Ag3SBr (No. 63) | r²SCAN (remark: has imaginary modes; without LO-TO splitting) | highest-frequency Γ mode without LO–TO splitting: 296 cm⁻¹
Ba2CaFeO6 (No. 225) | r2SCAN+U (remark: without LO-TO splitting) | highest-frequency Γ mode without LO–TO splitting: 679 cm⁻¹
MnAlO(PO4) (No. 14) | r2SCAN+U (remark: without LO-TO splitting) | highest-frequency Γ mode without LO–TO splitting: 1181 cm⁻¹
YSiO2N (No. 63) | r²SCAN (remark: has imaginary modes; without LO-TO splitting) | highest-frequency Γ mode without LO–TO splitting: 1057 cm⁻¹
NaSmTiO4 (No. 129) | r²SCAN (remark: without LO-TO splitting) | highest-frequency Γ mode without LO–TO splitting: 901 cm⁻¹
BaSrZrO4 (I4mm) | r²SCAN (remark: without LO-TO splitting) | highest-frequency Γ mode without LO–TO splitting: 570 cm⁻¹
CaAgBiS3 (No. 11) | r²SCAN (remark: without LO-TO splitting) | highest-frequency Γ mode without LO–TO splitting: 271 cm⁻¹
HgCd7Te8 (F-43m) | r2SCAN+rVV10 (remark: without LO-TO splitting) | highest-frequency Γ mode without LO–TO splitting: 149 cm⁻¹
ordered Mg0.2Cd0.8O (No. 82) | r²SCAN (remark: without LO-TO splitting) | highest-frequency Γ mode without LO–TO splitting: 518 cm⁻¹
LaAgF4 (P4/mmm) | r²SCAN (remark: has imaginary modes; without LO-TO splitting) | highest-frequency Γ mode without LO–TO splitting: 375 cm⁻¹
MgAs2Te4 (R-3m) | r2SCAN+rVV10 (remark: without LO-TO splitting) | highest-frequency Γ mode without LO–TO splitting: 239 cm⁻¹
SnO(SO4) (C2/c) | r²SCAN (remark: without LO-TO splitting) | highest-frequency Γ mode without LO–TO splitting: 1155 cm⁻¹
Ba3NiSn2O9 (No. 164) | r2SCAN+U (remark: without LO-TO splitting) | highest-frequency Γ mode without LO–TO splitting: 730 cm⁻¹
SnGe2F6 (No. 15) | r2SCAN+rVV10 (remark: without LO-TO splitting) | highest-frequency Γ mode without LO–TO splitting: 545 cm⁻¹
CrZr3S8 (No. 166) | r2SCAN+rVV10 (remark: without LO-TO splitting) | highest-frequency Γ mode without LO–TO splitting: 331 cm⁻¹
SrCu2(TeO3)2Cl2 (No. 4) | r²SCAN (remark: without LO-TO splitting) | highest-frequency Γ mode without LO–TO splitting: 749 cm⁻¹